* Al5GeH18 (space group Cm), middle pair: PBEsol shortest Ge–Ge distance 4.200 Å
* In2Ga9GeAs12 (space group Cm), close pair: r²SCAN shortest Ge–Ge distance 3.987 Å
* Ga15Ge2As10Sb3 (space group P1), far pair: LDA shortest Ge–Ge distance 6.795 Å
* Al8GeP7 (space group Cm), short dopant–dopant distance: PBE shortest Ge–Ge distance 3.107 Å
* Al13Ge2P12As3 (space group P1), distant pair: PBE shortest Ge–Ge distance 6.703 Å
* ordered TiPt3Si3.5Ge0.5 (space group P1), distant pair: r²SCAN shortest Ge–Ge distance 4.150 Å